Computed values

Within ωB97M(2) with measured sublimation enthalpies, the reaction Ir(MeCp)(chd)(g) + 24 H2O(g) → Ir(s) + 12 CO2(g) + 63/2 H2(g) (chd: 1,3-cyclohexadiene) (remark: the same calculation in ωB97M-V missed its lab check) is found to have a reaction enthalpy ΔH at T = 298 K of 9.55 eV.

the reaction Co(Me-amd)2* + H* → Co(Me-amd)* + HMe-amd* on Co/Si-terminated CoSi(100) (HMe-amd: N,N'-dimethylacetamidine, Me-amd: N,N'-dimethylacetamidinate) was studied in harmonic transition-state theory on RPBE//rev-vdW-DF2 (remark: the barrier may be too low, as DFT didn't follow the whole path; the barrier may be far too high, as the path may not begin at the reactant's lowest pose), where its log10 of the forward rate coefficient in s⁻¹ per surface site at 200 °C, for unit coverages of the reactants equals -0.2, its log10 of the forward rate coefficient in s⁻¹ per surface site at 300 °C, for unit coverages of the reactants equals 2.1, its log10 of the forward rate coefficient in s⁻¹ per surface site at 400 °C, for unit coverages of the reactants equals 3.7 and its log10(k_rev/s⁻¹) at 300 °C, per site at unit coverages equals 7.0.

Within DFT-r2SCAN, Re on Si's site in β-Si3N4 (P63/m) (in its lowest form at each charge) (remark: the supercell may bias an open shell's anisotropy; not checked against measurements) is found to have a slope of the defect formation energy versus biaxial strain in the (001) plane (tensile positive) for charge state 0 of -131 meV/%, a rate of change of the formation energy with uniaxial-stress tensile strain along [100], q = 0, lowest value over orientations of -101 meV/% and a rate of change of the formation energy with uniaxial-stress tensile strain along [100], q = 0, highest value over orientations of 21 meV/%.

Within r²SCAN+rVV10, SiH4 adsorbed on silicon (100)-(2×1) with one NH2 and one H on every dimer, the NH2 groups lined up on the same side of the row (coverage 0.85 × 10¹⁴ cm⁻², molecular state) is found to have a shortest nonbonded Si···H distance between adsorbate Si and surface H of 2.90 Å and a largest Δd(Si-H) on adsorption of 0.004 Å.

Within LAK on r²SCAN geometries, an O atom (bonded to 1 In and 2 Ga; 3.01 Å from the defect) at interstitial H (charge -1; as H on metal; nearest metals Ga at 1.5 Å, Ga at 2.1 Å, In at 2.8 Å, Ga at 2.8 Å and In at 2.9 Å) in amorphous In-Ga oxide (In:Ga = 1:2) (remark: such values missed their lab check; a learned potential made the glass; usually not the lowest form at this charge) is found to have a C_Q(¹⁷O) of 4.87 MHz.

Substitutional vanadium on the Ga site in InGaZnO4 (P2/m, No. 10) (cation-ordered structure, total magnetic moment 0 μB for q = +2 and 1 μB for q = +1) was studied in DFT-r2SCAN, where its mass-weighted atomic displacement between the relaxed +2 and +1 charge states equals 2.35 amu^½ Å and its peak atomic displacement for the +2/+1 charge-state pair equals 0.13 Å.

an O vacancy near the SiO2/Si0.75Ge0.25(110) interface, Si0.75Ge0.25 coherently strained to Si (0.6 Å from interface 2 on the amorphous SiO2 side, site bound to 2 Si, Fermi energy at the Si0.75Ge0.25 valence band edge, chemical potential from molecular O2) was studied in DFT-r2SCAN (remark: one site in one model; not converged with the cell's size; not checked against measurements), where its formation energy for a defect charge of +2 equals 7.82 eV.

An interstitial Ga atom in NiSi (Pnma, No. 62) was studied in optB86b-vdW on r²SCAN geometries (remark: not checked against measurements; it pushes an atom of Ni off its site), where its E_sol(Ga) vs. bulk Ga equals 2.67 eV.

the P6₃mc phase of GaN with 2.08% of its gallium atoms replaced by magnesium (9.2×10²⁰ cm⁻³) (neutral dopants in a periodic supercell, undoped r2SCAN lattice parameters, without SOC) was studied in DFT-r2SCAN (remark: the same calculation in HSE06 missed its lab check), where its calculated change in E_g with doping (host-like valence edge to host-like conduction edge) equals 0.031 eV.

I on Se's site in free-standing monolayer InSe was studied in DFT-HSE06 (remark: a carrier spreads over the cell; such sites, shapes and spins missed their lab check), where its net spin magnetic moment (q = 0) equals 1 μ_B, its minimum I–In distance for defect charge 0 equals 2.99 Å and its net Bader charge of I in the 0 charge state equals -0.45 e.

Within rev-vdW-DF2, an ordered monolayer of the alcohol C8H18O (R-OH → RO* + H*, R = octyl, H* on a surface anion) on bare (-111) surface of the monoclinic polymorph of HfO2 (surface density 4.58 molecules per nm², 2 in each cell) (remark: this kind of calculation missed its lab check; such tilts were far too large; protons moved, so the layer isn't quite the equation's product) is found to have a mean tilt angle θ of the tails relative to the surface normal of 39.5 °.

Within DFT-r2SCAN, a Zn atom (bonded to 4 O; 3.62 Å from the defect) at an O vacancy (charge 0; the missing O was bonded to 3 In and 1 Zn; nearest metals In at 1.8 Å, Zn at 1.8 Å, In at 2.5 Å, In at 3.1 Å and Zn at 3.6 Å) in amorphous InGaZnO_x (In/Ga/Zn molar ratio 4/2/3) (remark: not checked against measurements; a learned potential made the glass; with the core hole its sign may differ) is found to have an initial-state zinc 1s core-electron binding energy minus its mean value in the film without defects of 0.13 eV and a defect-induced initial-state shift in the Zn 1s binding energy of the same atom of 0.03 eV.

Within PBEsol ΔSCF on HSE06 geometries, an O atom (bonded to 2 Si at 1.60 to 1.75 Å with an angle of 116°; 2.3 Å from the defect's centre; 1.0 Å into the amorphous SiO2 from the interface) at interstitial H (charge -1; 0.6 Å into the amorphous SiO2 from the interface) in a stack of SiO2 on Si(111) (remark: atoms' shifts narrowly missed their lab check; one small model of the interface) is found to have an O 1s core-level shift relative to the same atom in the defect-free structure of -1.39 eV, a contribution of initial-state effects to the oxygen 1s XPS shift compared with the same atom without the defect of -1.15 eV and an O 1s chemical shift due to final-state effects, relative to the same atom in the defect-free system of -0.24 eV.

the gas-phase ion-pair formation e⁻ + MgH(OEt) → Mg(OEt)⁺ + H⁻ + e⁻ was studied in ωB97M-V//ωB97X-D3(BJ) (remark: not checked against measurements), where its thermodynamic energy threshold E_thr at 0 K equals 9.51 eV.

the aqueous cleavage of the In-P bond of InCl2(H2O)-PH2 (a cluster model of InP) by HF (3 further explicit waters, etchant at 1 mol/L, a path on which the metal first binds the new group) was studied in ωB97M-V/C-PCM//B3LYP-D4 (remark: this method missed its lab check; the metal has fewer neighbors than in many solids, so may react far more easily than its film; the metal may hold too few waters; ωB97M-V's barriers on metals are below measured ones), where its Gibbs free energy barrier at 25 °C (largest rise from the reactants or any preceding minimum) equals 65.5 kJ mol⁻¹ and its base-10 logarithm of the per-bond Eyring rate in s⁻¹ at 25 °C and an etchant concentration of 1 mol L⁻¹ equals 1.3.

Within CCSD(T)//ωB97X-D3(BJ), the dissociative attachment of a free electron to SiF3(OSiH3) (gas phase, products SiF2(OSiH3)⁻ and F) (remark: not checked against measurements) is found to have a thermodynamic energy threshold E_thr at 0 K of 4.88 eV.

near-interfacial V_O in an amorphous SiO2/InGaZnO4 bilayer, both layers amorphous (layer: amorphous SiO2, distance from interface 1: 4.1 Å, bonded atoms: 2 Si) was studied in DFT-HSE06 (remark: one site in one model; this method missed its lab check), where its isotropic 29Si hyperfine parameter at the most spin-polarized atom in charge state +1 equals -1280.2 MHz.

Within DFT-PBEsol, a 2-atom Sb cluster on Mo(110) (lowest form found, unreacted with the surface) (remark: the same calculation in r2SCAN+rVV10 missed its lab check) is found to have an energy gain per atom on clustering of isolated adatoms (positive if clustering is favourable) of -0.08 eV, an E_detach (one atom to an isolated adatom) of -0.16 eV and a cohesive energy per atom of the adsorbed cluster, including its bonding to the surface, vs. free atoms (positive = bound) of 4.95 eV.

gaseous RuMeF2 (name: difluoro(methyl)ruthenium) was studied in ωB97M-V//ωB97X-D3(BJ) (remark: not checked against measurements; a ground state's spin is unsure), where its adiabatic ionization energy equals 9.76 eV.

the gas-phase dissociation SnMe3F → SnMe3 + F was studied in ωB97M-V//ωB97X-D3(BJ) (remark: not checked against measurements), where its bond strength (BDE, 0 K) equals 5.34 eV.

AlCl3 adsorbed on bare Cu(110) (coverage 0.93 per nm², intact) was studied in rev-vdW-DF2 (remark: the same calculation in r2SCAN+rVV10 missed its lab check; counts from the monomer, though the vapour can be largely dimers), where its adsorption energy (negative if bound) equals -2.02 eV.

An Al atom (bonded to 4 O at 1.70 to 1.79 Å; 1.4 Å into the amorphous Al2O3 from the interface) in a stack of cation-terminated In0.5Ga0.5As(001)/Al2O3 heterostructure was studied in HSE06 ΔSCF (remark: atoms' shifts narrowly missed their lab check; one small model of the interface; the alloy is an ordered stand-in; the frozen core made Al's shifts 12% off in test molecules), where its ΔE_B(Al 2p) referenced to the average line position inside the a-Al2O3 layer equals -0.50 eV.

The reaction O-H* + ZrCp(NMe2)3 → O-Zr(C5H5)(NMe2)2* + HNMe2 (first ligand exchange) on hydroxylated wurtzite ZnO(0001), with 5.6 bridging OH per nm² (1.08 nm² cell) was studied in r²SCAN+rVV10 (remark: other bonds change too; the polar slab has an unscreened field), where its d(H–N) at the TS (bond formed) equals 1.43 Å, its d(Zr–O) at the TS (bond formed) equals 2.09 Å, its transition-state interatomic distance of the O–H bond broken in the reaction equals 1.10 Å, its transition-state interatomic distance of the Zr–N bond broken in the reaction equals 2.37 Å and its lower bound on the size of the imaginary frequency along the reaction coordinate at the TS equals 312 cm-1.

gaseous [Be(OMe)2]2 was studied in PBE0-D3(BJ), where its minimum Be-O distance from the central atom to a ligand equals 1.446 Å, its longest Be-O bond length, centre to ligand equals 1.576 Å, its intrinsic atomic orbital charge on the central Be equals 1.63 e, its net atomic charge of the central beryllium atom by Bader partitioning equals 1.73 e and its spacing between the two central atoms equals 2.207 Å.

gaseous Hf(NCO)⁺ (singlet, cation of: (isocyanato)hafnium) was studied in r²SCAN-D4//ωB97X-D3(BJ), where its singlet-to-triplet electronic energy change equals 0.15 eV.

The reaction O(surface) + 2 HCl(g) → 2 Cl(surface) + H2O(g) on originally adsorbate-free amorphous Al2O3 following oxygen-to-chlorine exchange (2.7 O removed per nm², 2 Cl added per O removed) (A = 1.11 nm² per surface cell) was studied in HSE06//r²SCAN+rVV10 (remark: not checked against measurements; a rebuilt layer, which a real surface needn't reach; one patch of a glass that a learned potential made), where its average reaction energy from zero to this coverage equals -1.34 eV and its ΔE_r averaged over the coverage interval starting at 0.9 nm⁻² and ending at this coverage equals -1.02 eV.

Within RPBE, atomic S adsorbed on Ru(0001), with a full layer of H in fcc hollows (coverage 0.99 per nm²) is found to have a shortest S-Ru bond length between adsorbate and surface of 2.32 Å.

the aqueous cleavage of the Si-O bond of Si(OSiH3)F2-OSiH3 (a cluster model of SiO2) by water (helped by HF) (3 further explicit waters, etchant at 1 mol/L, associative path) was studied in r²SCAN-D4/SMD//B3LYP-D4 (remark: this method missed its lab check), where its reactant-complex free energy at 25 °C, referenced to the free reactants equals 31.3 kJ mol⁻¹, its free energy of the Si–O bond-forming transition state TS1 relative to the isolated reactants at 25 °C equals 46.6 kJ mol⁻¹, its ΔG of the first intermediate (adduct) vs. separated reactants at 25 °C equals 33.8 kJ mol⁻¹, its Gibbs free energy of TS2 (2 H transfers) relative to the separated reactants at 25 °C equals 53.0 kJ mol⁻¹, its Gibbs free energy of the second intermediate (adduct) relative to the separated reactants at 25 °C equals 31.9 kJ mol⁻¹ and its free energy of adduct intermediate IM3 with respect to the isolated reactants at 25 °C equals 54.6 kJ mol⁻¹.

Within r²SCAN+rVV10, an inhibitor layer of trimethoxy(propyl)silane (bound by Si(nPr)(OMe)3 + H* → SiC5H13O2* + CH4O) on native copper oxide modeled as Cu2O(100) with 5.6 bridging OH nm⁻² (slab cell with a surface area of 1.43 nm²) (remark: this method missed its lab check on layers' densities and losses; this layer may not form) is found to have a ΔE_rxn per added molecule, 0 → 0.7 nm⁻² of -0.95 eV, a ΔE_rxn per added molecule, 0.7 → 1.4 nm⁻² of -1.00 eV, a ΔE_rxn per added molecule, 1.4 → 2.1 nm⁻² of -0.59 eV and a ΔE_rxn per added molecule, 2.1 → 2.8 nm⁻² of -0.25 eV.

Within DFT-r2SCAN, an O atom (bonded to 3 Ga; 3.09 Å from the defect) at interstitial H (charge -1; as H on metal; nearest metals Ga at 1.8 Å, In at 2.0 Å, Ga at 2.8 Å, Ga at 3.0 Å and Ga at 3.2 Å) in amorphous InGaZnO_x (In/Ga/Zn molar ratio 2/3/1) (remark: not checked against measurements; a learned potential made the glass; usually not the lowest form at this charge; without the cell's charged background, about 0.2 eV higher per unit of positive charge; with the core hole its sign may differ) is found to have an initial-state oxygen 1s core-electron binding energy minus its mean value in the film without defects of 0.02 eV and a defect-induced initial-state shift in the O 1s binding energy of the same atom of -0.20 eV.

Within ωB97X-D3(BJ), gaseous SCl3 (name: sulfur trichloride) is found to have a charge on the S atom from Hirshfeld population analysis (HPA) of 0.25 e, a least positive chlorine partial atomic charge (Hirshfeld) of -0.14 e, a highest net charge on an individual chlorine atom from Hirshfeld population analysis of 0.02 e, a Hirshfeld spin density on S of 0.42, a lowest Hirshfeld spin population among the chlorine atoms of 0.04 and a maximum Hirshfeld spin population ρ_s(Cl) of 0.27.

gaseous Ru(C4H6)(CO)3 (name: (butadiene)tricarbonylruthenium) was studied in ωB97X-D3(BJ), where its zero-point vibrational energy (ZPVE) equals 3.143 eV.